Calculated properties

At the HSE06 level, a V_As+2F defect near the interface of Al$_{2}$O$_{3}$ on In$_{0.5}$Ga$_{0.5}$As(001) with an As-terminated surface (top interface Al$_{2}$O$_{3}$/In$_{0.5}$Ga$_{0.5}$As(001) with As termination, no. 1, 1.1 Å on the In$_{0.5}$Ga$_{0.5}$As side) (remark: one site in one model; shallow levels aren't counted) shows a stable charge state q for E$_{F}$ anywhere in the In$_{0.5}$Ga$_{0.5}$As band gap of 1 e.